DFT results

## (0001) surface of ruthenium with every fcc hollow occupied by one hydrogen atom, N atom (in C10H31N5Ta, which has no bond to the surface; bonded to 2 C and Ta; N-C 1.44 to 1.45 Å, N-Ta 2.02 Å) of reacted Ta(NMe2)5 (turned into C10H31N5Ta (with H from the slab, with no bond to the surface)), adsorbate coverage of 0.99 per nm²
r2SCAN ΔSCF on r2SCAN+rVV10 geometries results
remark: its lab check passed, but had no case like this; other products may be lower; the hole is probably overscreened in this small cell; a charge-transfer final state, so the main line may lie higher
E_B(N 1s) (E_F = 0, calibrated to one experimental line): 399.50 eV